decomposition of surface-bound CHC to surface-bound C2 and hydrogen adatom on Ir(111) by r2SCAN+rVV10//rev-vdW-DF2 (remark: the same calculation in rev-vdW-DF2 missed its lab check) => activation barrier from the adsorbed reactant 1.44 eV
decomposition of surface-bound BBr3 to surface-bound BBr2 and bromine adatom on W(110) by r2SCAN+rVV10//rev-vdW-DF2 (remark: the same calculation in rev-vdW-DF2 missed its lab check; the saddle is mainly another motion than the bond's breaking) => activation barrier from the adsorbed reactant 0.09 eV, energy of the transition state relative to the gas-phase reactant -0.87 eV
decomposition of surface-bound CH3CH(CH3)NH2 to surface-bound CH3C(CH3)NH2 and hydrogen adatom on Rh(111) by RPBE//rev-vdW-DF2 => activation barrier from the adsorbed reactant 1.13 eV, energy of the transition state relative to the gas-phase reactant 0.67 eV
reaction Mo(PhEt)2* → Mo(cyclo[C(CHCH3)CHCHCHCHCH])(PhEt)* + H* on Mo(110) precovered with 4.6 NH per nm², 1.75 nm² cell, PhEt: ethylbenzene by RPBE//rev-vdW-DF2 (remark: the reactant is unbound in this method, so this means little) => activation barrier from the adsorbed reactant 0.12 eV